First-principles data

Formula  Symmetry  Case  Method  Remark  Result
clean W(110) surface  -  reaction Mo(CO)6 → Mo(CO)5* + CO* at a full inhibitor layer of 1,2,4-triazole (bound by triazole → C2H3N3*; 2.7 per nm²), 1.48 nm² cell  r2SCAN+rVV10  not checked against measurements  reaction energy (from the separated reactants to the adsorbed products) -1.71 eV
MgO  Fm-3m  Sn on Mg's site, in the growth that favours it most, with chemical potentials relative to the elements of 0 eV for Sn and -3.1 eV for Mg  r2SCAN with HSE06 band edges  not checked against measurements  formation energy with Fermi level at valence band top (charge +1) -0.36 eV; formation energy with Fermi level at valence band top (charge 0) 4.01 eV
unsupported 6-cation-layer HfO2 (100) slab cleaved from the monoclinic P21/c phase  -  with 1 NH3 taken up on each face per 27 Å² cell  PBEsol on r2SCAN+rVV10 geometries  not checked against measurements; sensitive to the arrangement of H  magnitude of the difference between its faces' vacuum levels 0.00 eV
gas-phase reaction AsH2Ph → AsH + C6H6  -  -  PBE0-D3(BJ)  not checked against measurements; the products need a change of spin  activation enthalpy at 298 K (one step) 184.1 kJ/mol; activation entropy at 298 K and 1 bar (one step) 2 J/(mol K)
R-stacked 2L-WSe2 halfway along the sliding coordinate connecting the AbA BcB and AbA CaC states  -  under a vertical pressure of 8 GPa, sites lettered from the bottom, anions in capitals  optB86b-vdW  not checked against measurements; sensitive to the choice of valence shells  energy (enthalpy) relative to AbA BcB stacking 64.83 meV per unit cell; interlayer spacing between the facing atomic planes 2.776 Å
SiGe:Tl (F-43m, [Tl] = 1.5×10²¹ cm⁻³, 6.25% of the Si sublattice)  -  ordered alloy, periodic array of neutral dopants, at the undoped r2SCAN lattice, no spin-orbit coupling  r2SCAN meta-GGA  the same calculation in HSE06 missed its lab check  theoretical change in the band gap (undoped host with as many holes in jellium) 0.032 eV; optical effective mass (undoped host with as many holes in jellium) 0.349 m_e; unscreened plasma energy (undoped host with as many holes in jellium) 2.41 eV
elementary step CH2C(C)CH2* → CH2CCH2* + C* on Al-terminated θ-phase CuAl2(001)  -  -  optB88-vdW//rev-vdW-DF2  not checked against measurements; the surface itself rearranges  reaction energy (each species adsorbed separately) 0.58 eV
rhombohedral BaTiO3  R3m  Al on Ba's site  DD-RSH-CAM  this charge state isn't settled  distance from the Al atom to its nearest neighbour, O (charge +1) 1.81 Å; displacement of the Al atom from the lattice site (charge +1) 1.43 Å; distance from the Al atom to its nearest neighbour, O (charge 0) 1.80 Å; displacement of the Al atom from the lattice site (charge 0) 1.41 Å; distance from the Al atom to its nearest neighbour, O (charge -1) 1.83 Å; displacement of the Al atom from the lattice site (charge -1) 1.08 Å
an isolated pair of neutral Mg and Sb atoms  -  lowest electronic state found  scalar-relativistic r2SCAN  the basis may hold a barely bound electron too tightly  energy of the next electron configuration found above the lowest (0.4 Å apart) 0.72 eV
polar o-ZrO2 with 6.25% of the cations replaced by Al and 1.56% of the O sites left vacant as compensation  -  clamped to the polar phase's (111) plane at +1% biaxial strain, in its own lowest orientation, one quasi-random Zr30Al2O63 cell  r2SCAN+rVV10  not checked against measurements  energy relative to the polar Pca21 film 0.0 meV per formula unit
second transition state in the aqueous cleavage of the Ge-O bond of Ge(OH)2F-OSiH3 (a cluster model of SiGe's oxide) by acid hydrolysis with H3O⁺  -  3 further explicit waters, etchant at 1 mol/L, associative path; at this point: 2 H transfers  B3LYP-D4/C-PCM  -  Ge-O distance (bond to the leaving group) 1.886 Å; magnitude of the imaginary frequency 435 cm-1
interstitial F at the Σ5 (210)[001] symmetric tilt grain boundary in CsCl-type RuAl  -  one solute atom per 1.19 nm²  RPBE  not checked against measurements  Rice-Wang change in the work of separation per solute atom (negative if embrittling) (solute left where the cleavage finds it) -3.39 eV
wurtzite ZnS containing 16.7 at.% calcium relative to total cations  -  stress-free, one quasi-random Zn40Ca8S48 cell, single domain  r2SCAN+rVV10  not checked against measurements; uncertain, as one strain is very soft; functionals disagree widely  piezoelectric constant d33 19.9 pm/V
amorphous Al2O3 surface with an OH density of 7.2 nm⁻²  -  reaction CF3COOH → O2CCF3* + H*, 1.11 nm² cell  optB88-vdW//r2SCAN+rVV10  not checked against measurements; one patch of a glass that a learned potential made; other bonds change too; the product is barely a minimum; the slab has a lower form  reaction energy (from the separated reactants to the adsorbed products) -1.29 eV
gaseous Re(OH)3  -  name: trihydroxorhenium  ωB97M-V//ωB97X-D3(BJ)  -  Re 5d share of the extra electron's orbital in the relaxed anion 46 %; Re 6s share of the extra electron's orbital in the relaxed anion 45 %; root-mean-square radius of the extra electron's orbital in the relaxed anion 1.9 Å
clean monoclinic ZrO2(-111)  -  ordered monolayer of the alcohol C12H26O (R-OH → RO* + H*, R = dodecyl, H* on a surface anion), 2.25 molecules per nm², 1 per cell  rev-vdW-DF2  -  number of gauche bonds in the tails 0 per cell; mean number of bonds to the surface 1 per molecule; bond length from the molecule's O to the surface's Zr 2.00 Å
gas-phase reaction InBr3(PMe3) → InBr3 + PMe3  -  -  PBE0-D3(BJ)  -  In-P distance to the leaving ligand in the reactant 2.586 Å; total Wiberg-Mayer bond order to the leaving ligand 0.61; relaxed force constant of the bond that breaks 99 N/m; Bader charge on the leaving ligand in the reactant 0.32 e; electronic dissociation energy to unrelaxed fragments 194 kJ/mol
Magnéli phase tetratitanium heptaoxide  -  -  RPBE//rev-vdW-DF2  not checked against measurements; open d shells are described poorly without a U  harmonic enthalpy of formation at 298 K (from solid Ti and O2 gas at 1 bar) -2.770 eV/atom
a-InGaZnO4 (low density, 5.53 g/cc)  -  Ga atom (bonded to 4 O at 1.82 to 1.90 Å) (the higher in coupling of 2 such), defect-free, quenched sample 7  LAK on r2SCAN geometries  such values missed their lab check; a learned potential made the glass  quadrupole coupling C_Q of ⁷¹Ga -18.1 MHz
clean Ru(0001) surface  -  reaction C2H5S* + H2 → EtSH + H* at a full inhibitor layer of ethanethiol (bound by EtSH → C2H5S* + ½ H2; 6.3 per nm²), 1.57 nm² cell  r2SCAN+rVV10  this method missed its lab check on layers' densities and losses; a lower path may exist  activation barrier (from the adsorbed state) 0.78 eV; transition-state energy (relative to the separated reactants) 0.74 eV; largest barrier from a minimum on the path itself 1.15 eV
the gas-phase reaction Mg(Me-amd)2 → Mg(Me-amd) + Me-amd  -  Me-amd: N,N'-dimethylacetamidinato  a collision-limit estimate on PBE0-D3(BJ)  not checked against measurements  log10 of an upper bound on the high-pressure rate constant in s⁻¹ (200 °C) -25.2; log10 of an upper bound on the high-pressure rate constant in s⁻¹ (300 °C) -17.3; log10 of an upper bound on the high-pressure rate constant in s⁻¹ (400 °C) -11.7
one copper atom on an unsupported 1H-phase MoS2 monolayer with one sulfur vacancy on the upper side  -  where it lands from above  r2SCAN+rVV10  this method missed its lab check  height above the sheet's mid-plane 1.81 Å
H interstitial in amorphous Ga-Zn-O (Ga:Zn = 2:1)  -  168-atom sample no. 8, Fermi level at the conduction band minimum, against ½H2  HISS  a learned potential made the glass; not checked against measurements  formation energy at the most stable site (charge +1) 0.09 eV; formation energy at the most stable site (charge -1, counting only the hydride at -1) -0.26 eV
(101) surface of α-cristobalite SiO2 at a coverage of 4.9 NH2 nm⁻²  -  RuO4 adsorbed, 1.63 nm² cell  transition-state theory on ωB97M-V//r2SCAN+rVV10  not checked against measurements; the slab has a lower form; the surface is metastable, as it has a lower form  log10 of the rate constant of molecular desorption in s⁻¹ (150 °C) 12.4
c-diindium trioxide  -  N_O-V_In complex, in its lowest form at each charge  DD-r2SCAN  not checked against measurements  lowest principal value of the elastic dipole (positive if it expands the crystal) (charge +4, Fermi level at the valence band top) 8.1 eV; middle principal value of the elastic dipole (positive if it expands the crystal) (charge +4, Fermi level at the valence band top) 14.6 eV; highest principal value of the elastic dipole (positive if it expands the crystal) (charge +4, Fermi level at the valence band top) 19.1 eV
beta-Si3N4  P63/m  Ge on Si's site next to interstitial H, in its lowest form at each charge  DD-r2SCAN  not checked against measurements  lowest principal value of the elastic dipole (positive if it expands the crystal) (charge +1, Fermi level at the valence band top) 8.5 eV; middle principal value of the elastic dipole (positive if it expands the crystal) (charge +1, Fermi level at the valence band top) 9.6 eV; highest principal value of the elastic dipole (positive if it expands the crystal) (charge +1, Fermi level at the valence band top) 11.1 eV
O at the Σ13 (431)[-111] symmetric tilt grain boundary in fcc Cu  -  1.02 solute atoms per nm²  DFT (PBEsol)  the same calculation in r2SCAN missed its lab check  segregation energy from its most stable site in bulk Cu (negative if bound) (most stable site) -1.24 eV
Sc-doped layered hexagonal AlN (25% of cation sites, layers held flat)  -  clamped to the wurtzite phase's (0001) plane at +3% biaxial strain, one quasi-random Al36Sc12N48 cell  r2SCAN+rVV10  not checked against measurements  lattice constant a 3.317 Å; lattice constant c 4.334 Å
clean Mo(110) surface  -  Cl atom (in ClMoO2; bonded to Mo) of reacted MoO2Cl2 (split into ClMo (on Mo), 2 × O (on Mo) and Cl (on Mo)), coverage 0.89 per nm²  r2SCAN ΔSCF on r2SCAN+rVV10 geometries  not checked against measurements; other products may be lower  initial-state part of the Cl 2p3/2 shift (relative to Cl bonded to Mo in gaseous MoO2Cl2, after adding the adsorbate-free surface's work function) -1.79 eV
gaseous SiHCl  -  name: chlorosilylene  binary-encounter-Bethe (BEB) theory on Hartree-Fock orbitals with an ωB97M-V threshold  not checked against measurements  total electron-impact ionization cross section at 10 eV 0.123 Å²; total electron-impact ionization cross section at 12 eV 0.582 Å²; total electron-impact ionization cross section at 15 eV 1.57 Å²; total electron-impact ionization cross section at 20 eV 3.40 Å²; total electron-impact ionization cross section at 30 eV 5.65 Å²; total electron-impact ionization cross section at 50 eV 7.10 Å²
anatase (titanium(IV) oxide)  -  Cu_Ti, charge +2, spin 5/2, about Cs symmetry, nucleus: Cu with 6 O at 1.93 to 2.01 Å, part of the defect and with the most spin  HSE06 hybrid DFT  a lower, rearranged state exists  net spin on the atom (in its Voronoi cell) 1.082 electrons; net s spin on the atom (in its PAW sphere) -0.012 electrons; net p spin on the atom (in its PAW sphere) -0.019 electrons; net d spin on the atom (in its PAW sphere) 1.120 electrons
monoclinic (P21/c) HfO2 with Gd on 6.25% and Si on 3.12% of cation sites and compensating vacancies on 1.56% of O sites  -  stress-free, one quasi-random Hf29Gd2SiO63 cell  HSE06 hybrid DFT  -  mean static permittivity (at fixed strain) 17.3; lowest principal static permittivity (at fixed strain) 14.8; middle principal static permittivity (at fixed strain) 17.2; highest principal static permittivity (at fixed strain) 19.8